Calculations on In5As4Sb [I-4m2] with GFN1-xTB (tight binding) (remark: without LO-TO splitting) yield a top optical phonon of 233 cm-1.
Calculations on Sc2Sr3O6 [I4/mmm] with vdW-DF3-opt1 (remark: without LO-TO splitting) yield a top optical phonon of 677 cm-1.
With rVV10, we obtain for MoZrS2Te2 [P-6m2] (remark: without LO-TO splitting) a top optical phonon of 345 cm-1.
Calculations on Ti4NiCu3 [P4mm] with PBEsol (remark: without LO-TO splitting) yield a top optical phonon of 312 cm-1.